First-principles data

the study of doping limits (r²SCAN, against HSE06's band edges) run on BeZnSn₂As₄ (I4̄) finished: CBM energy minus n-type Fermi-level pinning energy = 0.05 eV, p-type dopability limit above the valence band edge = -0.27 eV
the study of doping limits (r²SCAN+rVV10, against HSE06's band edges) run on InAsSe (Pnma) finished: CBM energy minus n-type Fermi-level pinning energy = -0.09 eV
the study of doping limits (r²SCAN+rVV10, against HSE06's band edges) run on rock-salt PbSe (Fm3̄m) finished: CBM energy minus n-type Fermi-level pinning energy = -0.30 eV, p-type dopability limit above the valence band edge = -0.74 eV
the study of doping limits (r²SCAN+rVV10, against HSE06's band edges) run on Bi2GeTe4 (R-3m) finished: CBM energy minus n-type Fermi-level pinning energy = 0.64 eV, p-type dopability limit above the valence band edge = 0.42 eV
the study of doping limits (r²SCAN, against HSE06's band edges) run on Cu₂InAlSe₂S₂ (P1) finished: CBM energy minus n-type Fermi-level pinning energy = 0.42 eV, p-type dopability limit above the valence band edge = -0.17 eV, doping limit (lesser of n-type and p-type) = -0.17 eV
the study of doping limits (r²SCAN, against HSE06's band edges) run on Sr₂CdO₃ (Immm) finished: CBM energy minus n-type Fermi-level pinning energy = 0.06 eV, p-type dopability limit above the valence band edge = 0.51 eV
the study of doping limits (r²SCAN, against HSE06's band edges) run on Sr₂LaBiO₆ (P2₁/c) finished: CBM energy minus n-type Fermi-level pinning energy = 1.12 eV, p-type dopability limit above the valence band edge = 1.66 eV
the study of doping limits (r²SCAN, against HSE06's band edges) run on CaTi₂SnO₆ (Pmn2₁) finished: CBM energy minus n-type Fermi-level pinning energy = 1.04 eV